Computed values

rhombohedral Sn4PdCo2 (R-3m)
functional: HSE03
calculated electronic band gap: 0.00 eV

Sc4HfTiIn6 (I4/mmm)
functional: HSE06
calculated electronic band gap: 0.00 eV

trigonal BeSrPH (P3m1)
functional: r2SCAN
calculated electronic band gap: 1.75 eV

tetragonal MgCaS2 (P4/mmm), (001) biaxial strain, ε = +2.4%
functional: HSE06
calculated electronic band gap: 3.06 eV

rhombohedral Sc5N4 (R-3m)
functional: r2SCAN
calculated electronic band gap: 0.00 eV

monoclinic In4N2PSb (Cm)
functional: PBEsol
calculated electronic band gap: 0.00 eV

monoclinic IrCoNb10 (C2/m)
functional: HSE12s
calculated electronic band gap: 0.00 eV

trigonal Sc2O2S (P-3m1), -3% [0001] uniaxial strain
functional: HSE06
calculated electronic band gap: 3.49 eV

trigonal SnCdPbS3 (P3m1)
functional: WC
calculated electronic band gap: 0.32 eV

cubic GaNiFeMn (F-43m), pressure: 5 GPa
functional: PBEsol+SOC
calculated electronic band gap: 0.00 eV

tetragonal In4MgAgLa (P4/mmm)
functional: r2SCAN+rVV10
calculated electronic band gap: 0.00 eV

cubic InZnAgAu (F-43m)
functional: PBEsol
calculated electronic band gap: 0.00 eV

orthorhombic CdRbKFCl3 (Imm2)
functional: r2SCAN
calculated electronic band gap: 4.20 eV

Ba2MgCa (Imm2)
functional: HSE06
calculated electronic band gap: 0.00 eV

MgInGa4S8 (F-43m), -3% uniaxial strain along [111], other dimensions held
functional: PBEsol+D3(BJ)
calculated electronic band gap: 0.00 eV

A15 V3Si (Pm-3n), -3% uniaxial strain along [110]
functional: r2SCAN
calculated electronic band gap: 0.00 eV
measured: unstrained V3Si (Pm-3n): band gap 0 eV (a metal, no gap)